| Compound | Symmetry | System | Method | Remark | Result |
|---|---|---|---|---|---|
| monoclinic ordered TiTe$_{2.5}$Se$_{0.5}$ | Pm | - | r2SCAN | doubtful: it includes the strain energy of another functional's geometry | mixing enthalpy with respect to P21/m TiSe$_{3}$ and P21/m TiTe$_{3}$ 4.584 meV per atom |
| In2Ga2AsBi3 | Pmm2 | - | PET-OMat-S (machine-learned potential) | - | Hill shear modulus 17.54 GPa; polycrystalline Young's modulus (Hill) 45.09 GPa; Poisson's ratio (Voigt–Reuss–Hill average) 0.285; longitudinal wave velocity of the polycrystalline aggregate 2.998 km s⁻¹; transverse sound velocity v$_{t}$ of the polycrystalline aggregate 1.644 km s⁻¹; Θ$_{D}$ (elastic) 168.0 K |
| cubic ScRuCoIn | F$\bar{4}$3m | - | HSE06 | without LO-TO splitting | highest Γ-point phonon frequency 240 cm^-1 |
| orthorhombic HfPbGe$_{2}$O$_{8}$ | Cmm2 | - | r2SCAN | - | ρ 8.138 g/cm³; avg. NN distance r$_{NN}$ 1.931 Å; a-axis length 6.569 Å; cell parameter along the b axis 6.578 Å; lattice constant c 6.223 Å; average distance from the Pb site to its 6 nearest neighbors 2.146 Å |
| tetragonal Ru$_{2}$Ni$_{4}$AlGe$_{5}$ | I4/mmm | - | r2SCAN | - | formation enthalpy -0.15 eV atom⁻¹ |
| IrZnCuGa | F-43m | - | optB88-vdW | - | formation enthalpy -0.09 eV atom⁻¹ |
| orthorhombic Sr$_{2}$AgMg | Amm2 | - | r2SCAN | - | ρ(300 K) 21.6 μΩ·cm |
| YScGa2N4 | C2/m | - | r2SCAN | - | average volume per atom 11.5 Å3/atom |
| tetragonal ordered Na$_{1.5}$Li$_{0.5}$Se | P$\bar{4}$m2 | - | BEEF-vdW | - | conduction-band effective mass 0.26 mₑ |
| Ti3Zr3Au2 | R32 | on the lattice of Ti3Nb3Au2 | r2SCAN | - | density of states within about 0.2 eV of the Fermi energy 0.810 states/eV per atom |
| trigonal TlGaAlP$_{3}$ | P3m1 | - | vdW-DF-cx | - | average volume per atom 22.5 Å3/atom |
| Pd2AgZn | Fm-3m | at 16 GPa | PBEsol | without LO-TO splitting | highest Γ-point phonon frequency 244 cm^-1 |
| rhombohedral ZnHfO$_{3}$ | R$\bar{3}$ | - | r²SCAN+D3(BJ) | - | average volume per atom 11.4 Å3/atom |
| HfZr5Rh4Cu2 | I4mm | - | r²SCAN+rVV10 | - | density of states within about 0.4 eV of the Fermi energy 0.781 states/eV per atom; mixing enthalpy with respect to P4/mmm Hf$_{3}$Rh$_{2}$Cu and P4/mmm Zr$_{3}$Rh$_{2}$Cu 3.039 meV per atom |
| LuAgO | P4/nmm | - | HISS | - | average volume per atom 17.9 Å3/atom |
| orthorhombic MgSiSb$_{2}$ | Pna2$_{1}$ | - | r2SCAN | - | ρ 4.053 g/cm³; avg. NN distance r$_{NN}$ 2.633 Å; a-axis length 7.497 Å; cell parameter along the b axis 8.956 Å; lattice constant c 7.222 Å; average distance from the Sb site to its 2 nearest neighbors 2.590 Å |
| Ca2CdZnSe2S2 | C2 | - | r2SCAN | - | ρ 3.539 g/cm³; avg. NN distance r$_{NN}$ 2.507 Å; a-axis length 13.55 Å; cell parameter along the b axis 6.064 Å; lattice constant c 6.022 Å; conventional-cell β 114.4 degrees |
| BaScPdCd | R3m | - | HSE06 | - | K$_{0}$ 35 GPa |
| tetragonal AuFeI$_{4}$ | I$\bar{4}$ | - | TASK | not the ground state | total magnetic moment per atom 0.83 μ_B/atom |
| cubic Tl$_{2}$SCl$_{6}$ | Fm$\bar{3}$m | - | vdW-DF-C09 | - | conduction-band effective mass 0.46 mₑ |
| trigonal RbLaSnBr$_{6}$ | P312 | +2% (11$\bar{2}$0) biaxial strain | PET-OMat-S (machine-learned potential) | - | ΔE vs. the undeformed cell 1.179 meV per atom; mean in-plane normal stress in the tension-positive convention 0.214 GPa |
| trigonal TaSn$_{2}$S$_{2}$Se$_{4}$ | P3m1 | - | MS-B86bl | doubtful: it includes the strain energy of another functional's geometry | formation enthalpy -0.38 eV atom⁻¹ |
| tetragonal KGaSe$_{2}$ | I$\bar{4}$2d | - | PET-MAD-S 1.6 (machine-learned potential) | - | lowest optical phonon frequency at Γ (imaginary shown as negative) 49.65 cm^-1 |
| monoclinic ordered Pb$_{2}$CdS$_{1.5}$Se$_{1.5}$ | C2/m | [010] axis strained by +2.25%, remaining dimensions unchanged | PBEsol | - | ΔE vs. the undeformed cell 3.876 meV per atom; uniaxial stress (tension positive) 2.153 GPa |
| SrCuSn | P63/mmc | - | r2SCAN | - | lowest optical phonon frequency at Γ (imaginary shown as negative) 55.85 cm^-1 |
| rhombohedral ordered Hg$_{0.25}$Mg$_{0.75}$S$_{0.75}$Te$_{0.25}$ | R3m | - | PBEsol | - | formation enthalpy -1.01 eV atom⁻¹ |
| hexagonal Ca$_{2}$NI | P6$_{3}$/mmc | +1% (10$\bar{1}$0) biaxial strain | r²SCAN+D3(BJ)-ATM | - | average volume per atom 22.7 Å3/atom |
| CoPt2Ni | P-1 | - | PBEsol+SOC | - | total magnetic moment per atom 0.76 μ_B/atom |
| tetragonal MgY$_{2}$ScN | P4/mmm | - | HISS | without LO-TO splitting | highest Γ-point phonon frequency 425 cm^-1 |
| monoclinic PdTeI$_{2}$ | P2$_{1}$/m | - | PBEsol | - | density of states within about 0.4 eV of the Fermi energy 0.232 states/eV per atom |
| trigonal TlGeSbCl$_{6}$ | P312 | - | PBEsol | - | Θ$_{D}$ (elastic) 125.9 K |
| orthorhombic La$_{2}$Si$_{3}$ | Imm2 | - | optB88-vdW | - | average volume per atom 25.1 Å3/atom |